Computed values

Si: the Si(001) surface with 1 Ge and 3 H added, structure 9bb22a / PBEsol / energy relative to the starting structure: 0.56 eV
GaN: GaN with 2 N and 2 H added, in charge state +2, structure 9c7de8 / PBEsol / energy relative to the starting structure: -3.18 eV
MoS2: monolayer MoS2 with 3 O and 1 Si added, structure b901be / PBEsol / energy relative to the starting structure: -0.12 eV
ZrO2: monoclinic ZrO2 with 2 Cl and 1 F added, and 2 O removed, in charge state +1, structure 07a1d5 / PBEsol / energy relative to the starting structure: -2.05 eV
SiO2: α-quartz with 1 C, 2 O and 1 H added, and 1 Si removed, in charge state +1, structure bed52e / r2SCAN / energy relative to the starting structure: -1.50 eV
HfO2: monoclinic HfO2 with 1 C and 4 H added, in charge state +2, structure 07bc7d / r2SCAN / energy relative to the starting structure: -0.60 eV
Al2O3: α-Al2O3 with 1 C and 1 N added, and 1 Al and 2 O removed, structure 27291f / r2SCAN / energy relative to the starting structure: -1.38 eV
SiC: 4H-SiC with 2 C, 1 F and 1 N added, in charge state +1, structure c7aa61 / PBEsol / energy relative to the starting structure: -3.96 eV
TiN: the TiN(001) surface with 1 O, 1 Si, 2 Ti and 2 H added, and 1 N removed, structure 86999d / r2SCAN / energy relative to the starting structure: -0.23 eV
Ru: the Ru(0001) surface with 1 C, 2 N and 2 H added, structure c755e9 / PBEsol / energy relative to the starting structure: -3.94 eV